First-principles data

Compound & Symmetry & Case & Method & Remark & Result \\
\hline
sublimation 1/2 Cu2(C14H25N2O)2(s) → CuC14H25N2O(g) (C14H25N2O has SMILES COC(=NC1CCCCC1)[N-]C1CCCCC1) & - & molecular solid, P21/c, 2 f.u. per primitive cell & r²SCAN-D4//rev-vdW-DF2 & the same calculation in rev-vdW-DF2 missed its lab check on differences between like compounds & static sublimation energy (no vibrations) 345.7 kJ/mol; sublimation enthalpy at 298 K 339.8 kJ/mol \\
low-density non-crystalline InGaZnO$_4$ (mass density 5.53 g/cm³) & - & Ga atom (neighbours O at 1.81, 1.83, 1.84 and 1.86 Å; nearest metal Zn at 3.03 Å), sample 1, generated by quenching, no defect introduced & HSE06 ΔSCF on r²SCAN geometries & not checked against measurements; a learned potential made the glass & core-level Ga 2p binding-energy shift (relative to its element's mean in the defect-free film) -0.73 eV \\
amorphous oxide with a metal composition of In:Ga:Zn = 1:3:2 & - & O atom (neighbours Ga at 1.80 Å (which has 4 O), Zn at 1.99 Å (4 O), In at 2.06 Å (4 O); 2.81 Å from the defect) at interstitial H (charge -1; as H on metal; nearest metals In at 1.8 Å, Ga at 2.7 Å, Ga at 2.7 Å, Zn at 2.8 Å and Zn at 2.9 Å) & LAK ΔSCF on r²SCAN geometries & not checked against measurements; a learned potential made the glass; usually not the lowest form at this charge; without the cell's charged background, about 0.2 eV higher per unit of positive charge & core-level O 1s binding-energy shift (relative to its element's mean in the defect-free film) -0.54 eV \\
gaseous GeMeF3 & - & name: trifluoro(methyl)germane & ωB97M-V//ωB97X-D3(BJ) & - & change in the cation's energy on relaxing from the neutral's geometry -1.07 eV \\
amorphous oxide of In and Ga in the atomic ratio 1:2 & - & O atom (bonded to 1 In and 2 Ga; 3.22 Å from the defect) at interstitial H (charge +1; as a hydroxyl; nearest metals Ga at 2.4 Å, Ga at 2.5 Å, In at 2.6 Å, In at 2.9 Å and In at 3.1 Å) & DFT-r2SCAN & not checked against measurements; a learned potential made the glass; without the cell's charged background, about 0.2 eV higher per unit of positive charge; with the core hole its sign may differ & initial-state O 1s binding-energy shift (relative to its element's mean in the defect-free film) -0.18 eV; initial-state O 1s binding-energy shift (relative to the same atom without the defect) -0.17 eV \\
hexagonal Ge & No. 194 & Ti substituting for Ge at the I3-type (T2) stacking fault on the (0001) plane, 0 charge state, referenced to the corresponding site in the bulk & PBEsol on rescaled r²SCAN geometries (VASP) & not checked against measurements & site energy (1.2 Å from the fault's middle, in hexagonal stacking) 0.097 eV; site energy (2.1 Å from the fault's middle, in cubic stacking) 0.144 eV; site energy (5.3 Å from the fault's middle, in hexagonal stacking) 0.076 eV \\
decomposition of adsorbed COH to adsorbed OH and adsorbed atomic carbon on the Mo(111) surface & - & - & harmonic transition-state theory on rev-vdW-DF2 & this method missed its lab check on barriers & log10 of the forward rate constant in s⁻¹ (200 °C) 9.7; log10 of the forward rate constant in s⁻¹ (300 °C) 10.3; log10 of the forward rate constant in s⁻¹ (400 °C) 10.8; log10 of the backward rate constant in s⁻¹ (300 °C, per site at unit coverages) -0.7 \\
interstitial H$_2$ in amorphous Ga-Zn-O (Ga:Zn = 1:5) & - & site-averaged next to voids, Fermi level at E$_c$, reference state: gaseous H$_2$ & DFT-HSE06 & a learned potential made the glass; not checked against measurements & formation energy (charge 0, where H2 stays whole) 0.17 eV \\
amorphous In-Zn oxide (In:Zn = 2:1) & - & O atom (bonded to 1 In and 3 Zn; to 1 In and 2 Zn without the defect; 3.68 Å from the defect) at an O vacancy (charge +2; the missing O was bonded to 3 In and 1 Zn; nearest metals In at 2.1 Å, In at 2.2 Å, Zn at 2.3 Å, In at 2.7 Å and Zn at 3.2 Å) & DFT-r2SCAN & such values missed their lab check; a learned potential made the glass; includes a lasting rearrangement of the glass & quadrupole coupling C_Q of ¹⁷O 3.09 MHz; field-gradient asymmetry η 0.46 \\
fragmentation of the cyclic adsorbate CH(SiI)CHCHCHCH into Cp and SiI adspecies on the silicon-terminated (112) facet of tetragonal MoSi$_2$ & - & - & harmonic transition-state theory on RPBE//rev-vdW-DF2 & the surface itself rearranges; a lower minimum than the products' lies just after the saddle & log10 of the backward rate constant in s⁻¹ (300 °C, per site at unit coverages) 7.5 \\
the gas-phase reaction BeF2 → BeF + F & - & - & PBE0-D3(BJ) & - & Be-F distance to the leaving ligand in the reactant 1.378 Å; total Wiberg-Mayer bond order to the leaving ligand 0.34; relaxed force constant of the bond that breaks 552 N/m; Bader charge on the leaving ligand in the reactant -0.88 e; electronic dissociation energy to unrelaxed fragments 677 kJ/mol \\
(101) surface of α-cristobalite SiO$_2$ with 4.9 Q³ silanols per nm² & - & reaction O-SiHCl2* + H → O-SiCl2* + H2 (hydrogen abstraction by a radical; following O-H* + SiHCl3 → O-SiHCl2* + HCl; the grafted Si is bonded to one O of the surface), cell area 1.63 nm² & RPBE//r²SCAN+rVV10 & not checked against measurements & reaction energy (from the separated reactants to the separated products) -0.70 eV; reaction energy (from the separated reactants to the adsorbed products, before desorption) -0.66 eV; desorption energy of the gaseous product -0.03 eV \\
gas-phase ion-pair formation e⁻ + AlCl(NHtBu) → AlCl⁻ + NHtBu⁺ (rearranged) + e⁻ & - & - & ωB97M-V//ωB97X-D3(BJ) & not checked against measurements & thermochemical threshold energy at 0 K 6.94 eV \\
second transition state in the aqueous cleavage of the Si-O bond of Si(CH2SiH3)(OH)2-OSiH3 (a cluster model of a low-k film or a silane's monolayer) by HF with H3O⁺ & - & 3 further explicit waters, etchant at 1 mol/L, its parts already together, associative path; at this point: H transfer & ωB97M-V/SMD//B3LYP-D4 & - & Si-O Wiberg bond order (bond to the leaving group) 0.71; intrinsic atomic orbital charge on the central Si 1.83 e; intrinsic atomic orbital charge on the leaving O -1.01 e \\
SiClI$_2$ on tetragonal WSi$_2$(112) with Si termination & - & - & optB88-vdW//rev-vdW-DF2 & the same calculation in rev-vdW-DF2 missed its lab check & formation energy (against HCl(g), SiH4(g), HI(g) and H2(g)) -3.72 eV \\
gas-phase dissociative electron attachment e⁻ + MoO2EtCl → Mo(O)EtCl + O⁻ & - & - & ωB97M-V//ωB97X-D3(BJ) & not checked against measurements; unsure, as CCSD(T) disagrees; a ground state's spin is unsure & thermochemical threshold energy at 0 K 4.70 eV \\
Ru2Si & Pnma & r2SCAN structure, axes b < a < c & HSE06 + Boltzmann transport with a constant mean free path & the same calculation in r2SCAN missed its lab check & apparent carrier density from the size of the mean Hall coefficient at 295 K 8.99 ×10²² cm⁻³; Hall mobility at 295 K per nm of mean free path 0.544 cm²/(V s) \\
the gas-phase ion-pair formation e⁻ + GeH(OH) → GeH⁺ + OH⁻ + e⁻ & - & - & B2GP-PLYP-D3(BJ)//ωB97X-D3(BJ) & not checked against measurements & thermochemical threshold energy at 0 K 10.27 eV \\
ZrO$_2$ with the tetragonal P42/nmc structure & - & fully relaxed cell & DFT (LDA) & the same calculation in r2SCAN+rVV10 missed its lab check & energy relative to the polar Pca21 phase 10.1 meV per formula unit \\
freestanding HfO$_2$ membrane with (001) faces and 6 cation layers, derived from the polar oIII polymorph (Pca2_1) & - & polar axis c, with 1 × (3 O replaced by 2 N) on each face per 26 Å² cell, faces named by its polarization as cut & PBEsol on r²SCAN+rVV10 geometries & not checked against measurements; the film left that phase as it relaxed, and what it became depends on the search & excess energy per surface area (mean of both faces, relative to the crystal and free NH3 and H2O at 0 K) 4.646 J/m²; energy relative to the bulk monoclinic (P21/c) phase and free NH3 and H2O at 0 K 1326.3 meV per cation; vacuum level at the polarization's positive face minus that at its negative face 1.31 eV \\
amorphous In-Ga oxide (In:Ga = 1:1) & - & O atom (bonded to 3 In and 1 Ga; 2.94 Å from the defect) at interstitial H (charge -1; as a hydroxyl; nearest metals Ga at 2.4 Å, Ga at 2.5 Å, In at 2.7 Å, In at 2.7 Å and Ga at 2.7 Å) & DFT-r2SCAN & not checked against measurements; a learned potential made the glass; metals trap two of the electrons, and in HSE06 such forms are almost never as stable as charge +1; includes a lasting rearrangement of the glass; without the cell's charged background, about 0.2 eV higher per unit of positive charge; with the core hole its sign may differ & initial-state O 1s binding-energy shift (relative to its element's mean in the defect-free film) -0.12 eV; initial-state O 1s binding-energy shift (relative to the same atom without the defect) -0.17 eV \\
amorphous Al$_2$O$_3$ surface bearing 7.2 OH groups per nm² & - & reaction MoCl5 → MoCl4* + Cl* at a full inhibitor layer of 1,2,4-triazole (bound by triazole + OH* → C2H2N3* + H2O; 2.7 per nm²), surface cell area 1.11 nm² & HSE06-D3(BJ)//r²SCAN+rVV10 & not checked against measurements; from a constrained structure, not a true saddle; one patch of a glass that a learned potential made; the slab has a lower form; the top may be a constrained point on the way into the layer & transition-state energy (relative to the separated reactants) -0.87 eV; activation barrier (from the adsorbed state) 0.89 eV; shift of the transition-state energy by the inhibitor (inhibited less uninhibited surface, each at its best site) 1.10 eV \\
cubic Al$_3$Sc & No. 221 & substitutional Ru on the Sc site & DFT-PBEsol & not checked against measurements & formation energy relative to that of Ru's most stable site (extreme Al-rich limit, where a native defect costs no energy) 0.00 eV; formation energy relative to that of Ru's most stable site (extreme Sc-rich limit, where a native defect costs no energy) 2.82 eV; formation energy relative to that of Ru's most stable site (chemical potentials midway between their two extremes) 1.13 eV \\
SiCl$_2$F$_2$* → SiClF$_2$* + Cl* on the Si-terminated NiSi$_2$(111) surface & - & - & harmonic transition-state theory on RPBE//rev-vdW-DF2 & the reactant is unbound in this method, so this means little & log10 of the forward rate constant in s⁻¹ (200 °C) 1.9; log10 of the forward rate constant in s⁻¹ (300 °C) 3.7; log10 of the forward rate constant in s⁻¹ (400 °C) 5.0 \\
Si & - & interstitial Co, charge +1, spin 1, about Td symmetry, nucleus: Si with 4 Si at 2.35 to 2.39 Å and 1 Co at 2.43 Å, 2.43 Å from the atom with the most spin, mean of 4 alike & r²SCAN on HSE06 geometries & - & net spin on the atom (in its Voronoi cell) 0.048 electrons \\
the gas-phase dissociative ionization e⁻ + GeMeF2 → GeF2 + CH3⁺ + 2 e⁻ & - & - & CCSD(T)//ωB97X-D3(BJ) & not checked against measurements & thermochemical threshold energy at 0 K 10.79 eV \\
bare ruthenium(0001) & - & reaction Hf(NMe2)4 → Hf(NMe2)3* + NMe2* (Hf(NMe2)4 = tetrakis(dimethylamido)hafnium) at a full inhibitor layer of aniline (bound by aniline → C6H6N* + ½ H2; 1.9 per nm²), surface cell area 1.57 nm² & rev-vdW-DF2//r²SCAN+rVV10 & not checked against measurements & reaction energy (from the separated reactants to the adsorbed products) -1.01 eV \\
(0001) face of 4H-SiC with one hydrogen atom bonded to every surface silicon atom & - & etch step (*C)3SiH + OH(g) → (*C)3Si• + H2O(g) (OH• taking H), cell area 0.98 nm² & HSE06-D3(BJ)//r²SCAN+rVV10 with a ωB97M-V cluster correction & r2SCAN+rVV10 missed its lab check on barriers; a lower path may exist; no saddle was found; on the hexagonally stacked one of this polytype's two terraces; semilocal DFT tends to lower or remove radicals' barriers & overall barrier (largest rise from any state to a later one, desorption included) 0.12 eV \\
H interstitial near the nitrided SiO$_2$/4H-SiC interface on the polar faces & - & 4.9 Å into the 4H-SiC from interface 1, the Si face, (0001), of 4H-SiC against nitrided SiO2, bonded to 1 C + 1 Si at charge +1, bonded to 2 Si at charge -1 & DFT-r2SCAN & one site in one model; a metastable level in HSE06; the same calculation in HSE06 missed its lab check & transition level above valence band of 4H-SiC (+1/0) 2.22 eV \\
short-circuited Ru(0001)/Pca2_1-Hf$_{0.5}$Zr$_{0.5}$O$_2$(111)/Ru(0001) heterostructure & - & 6 cation planes thick, ordered alloy, hcp Ru strained to fit the film, abrupt single-domain model, polarization counted from cubic fluorite, with Y in place of all the outermost cations and 1/2 O removed for each outermost cation at its top interface & RPBE on r²SCAN+rVV10 geometries & not checked against measurements & difference between the polarities in the two interfaces' mean electron barrier (polarized up minus down) -0.32 eV; energy difference between the polarities (polarized up minus down) -0.14 J/m² \\
single Rh adatom on a 2-ML pseudomorphic Co film on Rh(111) & - & - & DFT-PBEsol & not checked against measurements; it's partly embedded in the top layer; the added element's arrangement is assumed & hopping diffusion barrier in the easiest direction 0.449 eV; barrier for exchange with a surface atom 0.508 eV \\
(0001) facet of LaF$_3$ & - & reaction La* + 3 F* + 3 HCl(g) → La vacancy + LaCl3(g) + 3 HF(g) at a top La atom (originally bonded to 9 F), 1.33 nm² supercell & r²SCAN+rVV10 & this method missed its lab check on which materials etch & overall reaction energy per atom removed 6.46 eV \\